* Ag₃TaSb₂O₉ [P3̄m1, No. 164]: MACE-MPA-0+D3(BJ) (machine-learned potential) volume 12.6 Å³ per atom
* V3C2F [P-4m2], -1.2% biaxial strain in the (001) plane: GGA-PBE strain normal to the (001) plane 0.910 %
* rock salt TiN [Fm3̄m, No. 225]: RPBE (remark: without LO-TO splitting) top optical phonon 487 cm⁻¹
* LiGdOS [P4/nmm, No. 129]: GGA-PBE largest spin moment on one atom 6.770 μB